Within r²SCAN+rVV10, a parallel MoSi2N4 bilayer sliding from AbBcBbA BcCaCcB to AbBcBbA CaAbAaC stacking (strain: -4% biaxial, stacking order: bottom → top, anions: uppercase) (remark: not checked against measurements) is found to have an energy of a shear domain wall (Frenkel-Kontorova model) of 1.512 eV/nm, an energy of a tensile domain wall (Frenkel-Kontorova model) of 2.640 eV/nm and a width of a tensile domain wall (Frenkel-Kontorova model) of 14.49 nm.